Simulation summary

Tb3O4I (Cmcm) was studied in DFT (PBE) (remark: 4f moments left out), where its net magnetization equals 0.0 μ_B/atom. NdOI (P4/nmm) was studied in DFT (PBE), where its formation energy equals -2.7 eV per atom. OsAlMn2O6 (R3) was studied in r²SCAN+U, where its energetic preference for ferromagnetism over the lowest-lying alternative ordering equals -132 meV per magnetic atom. CsKNaP (P-6m2) was studied in LAK, where its formation energy equals -0.3 eV per atom.